Computed values

Calculations on a neutral missing Si atom (site 5 of 9) in Ge₅Si₉ (R3m, rhombohedral) (Si-rich environment, 42 atoms per supercell) with PBE (remark: doubtful: it includes the strain energy of another functional's geometry) yield a formation energy of 2.3 eV.
With PBEsol, we obtain for ZnCuNiTi(1 1 0) (P4mm, tetragonal) (film thickness 8.6 Å) an E_vac − EF of 4.3 eV.